First-principles data

Calculations on V2NbO6 [P2_1, no. 4] with DFT-r2SCAN yield a theoretical density of 5.08 g cm⁻³, a formation energy ΔE_cp relative to the most competing phases of -18 meV per atom, a crystal binding energy relative to isolated atoms of 6.42 eV per atom and a DOS at the Fermi level of 0.04 per eV per atom.
Calculations on Al5BeCdAg5Te12 [C2, no. 5] with HSEsol yield a magnetic moment of 0.0 Bohr magnetons per atom.
With r²SCAN+rVV10, we obtain for ZrSiTe [P4/nmm, no. 129] a shear modulus μ of 44 GPa and a tensile modulus of 103 GPa.
With DFT-r2SCAN, we obtain for Mg14InPb [P4/mmm] an enthalpy of formation of 0.0 eV per atom.
With r²SCAN+rVV10, we obtain for the (001) facet of HfBa2S6 [P2_1, no. 4] a surface energy of 0.2 J m⁻².
Calculations on TcDyNa2O6 [P2_1/c, no. 14] with DFT-r2SCAN yield an enthalpy of formation of -2.2 eV per atom.
With r²SCAN+rVV10, we obtain for the (001) facet of Bi2CuAc [I4/mmm, no. 139] a surface energy of 1.0 J m⁻².
Calculations on ZnNi12O16H10F4 [C2/m, no. 12] with r²SCAN+U, with faces that a learned potential relaxed and DFT didn't yield an energy of formation of a 5 nm nanocrystal based on surface slabs optimised with an ML potential instead of DFT of -1.318 eV per atom.
Calculations on Ag [Pmm2, no. 25] (without spin polarization) with r²SCAN+rVV10 yield a theoretical density of 10.21 g cm⁻³, a crystal binding energy relative to isolated atoms of 3.11 eV per atom and a DOS at the Fermi level of 0.249 per eV per atom. Experiment gives Ag (ccp) a cohesive energy of 286 kJ/mol (heat of atomization at 298 K). Experiment gives Ag (cubic, Fm-3m) a density of 10.49 g/cm³.
With DFT-r2SCAN, we obtain for tetragonal Mo5Si3 [I4/mcm, no. 140] a theoretical density of 8.23 g cm⁻³, a formation energy ΔE_cp relative to the most competing phases of -28 meV per atom, a crystal binding energy relative to isolated atoms of 5.66 eV per atom and a DOS at the Fermi level of 0.50 per eV per atom. In the lab, Mo5Si3 (I4/mcm) shows a density of 8.14 g/cm³ (X-ray).
Calculations on the (110) facet of Ti7LaSrRb31O32 [P1, no. 1] with DFT-r2SCAN (remark: may be polar) yield a surface energy of 0.4 J m⁻².
With DFT-HSE06, we obtain for GeSClF [Pna2_1, no. 33] an enthalpy of formation of -1.2 eV per atom.
Calculations on W3TiHf2 [P6_3/mmc, no. 194] with DFT-r2SCAN yield a magnetic moment of 0.0 Bohr magnetons per atom.
With SCAN, we obtain for AlBe2HgCuTe5 [C222, no. 21] a theoretical density of 5.93 g cm⁻³.
With r²SCAN, of the electrons alone, at long wavelengths, we obtain for Hf3GeO8 [I-42m, no. 121] an optical anisotropy Δn of 0.077 and a RI of 2.128.
Calculations on a neutral Zn vacancy in Ba4La8Zn3FeO20 [P-42m] with r²SCAN+U yield a vacancy-induced change in total magnetic moment of 2 Bohr magnetons.
With DFT-r2SCAN, we obtain for the (010) facet of VCr2BO6 [Pnma, no. 62] an ionization energy of 4.6 eV.
Calculations on the (110) facet of Al2CuRh [Cmme, no. 67] (sites: 1) with RPA, on RPBE's structures yield a hydrogen adsorption energy in the random phase approximation of -0.38 eV.
With DFT-r2SCAN, we obtain for chalcopyrite AlInAs2 an enthalpy of formation of -0.5 eV per atom.
With DFT-r2SCAN, we obtain for W8Al [I4/mmm] a magnetic moment of 0.0 Bohr magnetons per atom.
With DFT-r2SCAN, we obtain for WC-type RuB an enthalpy of formation of -0.4 eV per atom.
With DFT-HSE06, we obtain for Mg3Li15N7 [P3m1, no. 156] a theoretical E_g (direct) of 0.16 eV.
Calculations on HfY10N12 [I4mm, no. 107] with DFT-r2SCAN yield an average volume per atom of 15 Å3/atom.
With the study of adsorption in HSE06 (starting from r²SCAN+rVV10's structures), we obtain for the (110) facet of CrRb4Se4 [P4_2/nmc, no. 137] (slab: large) a hybrid-DFT (HSE06) adsorption energy for *H of 0.02 eV.
With rev-vdW-DF2, we obtain for Ga2Nd2CaSrO8 [P2_1, no. 4] a theoretical density of 6.24 g cm⁻³ and a formation energy ΔE_cp relative to the most competing phases of 41 meV per atom.
With DFT-r2SCAN, we obtain for Cs4SnSe4 [Pnma] a theoretical VBM–CBM gap of 2.2 eV.
With r²SCAN+D4, we obtain for V2O5 [C2/m, no. 12] a theoretical density of 3.54 g cm⁻³ and a formation energy ΔE_cp relative to the most competing phases of 50 meV per atom. As measured, V2O5 (Pmmn) has a density of 3.357 g/cm³.
Calculations on PdSn [P63/mmc] with DFT-r2SCAN yield a bulk modulus K of 118 GPa.
Calculations on IrRh5Se8 [P2/m, no. 10] with DFT-r2SCAN yield a theoretical density of 8.52 g cm⁻³, a formation energy ΔE_cp relative to the most competing phases of 13 meV per atom, a crystal binding energy relative to isolated atoms of 4.36 eV per atom and a DOS at the Fermi level of 0.26 per eV per atom.
Calculations on the (001) facet of Al4Mn4Ge [P4/nmm, no. 129] (slab: large) with BEEF-vdW, on RPBE's structures yield an energy of adsorption E_ad of hydrogen at the BEEF-vdW level of -0.40 eV, an energy of adsorption E_ad of sulfur at the BEEF-vdW level of -1.11 eV and a hydrogen adsorption energy minus sulfur adsorption energy with the BEEF-vdW functional of 0.71 eV.
With DFT-r2SCAN, we obtain for W2BiO7 [P2/c, no. 13] an average volume per atom of 13 Å3/atom.
Calculations on the (11-21) facet of ReNbSi [P-62m, no. 189] with RPBE yield a DFT (RPBE) adsorption energy for C* of 1.08 eV, a DFT (RPBE) adsorption energy for O* of -1.18 eV and a ΔE_C* − ΔE_O* (RPBE) of 2.26 eV.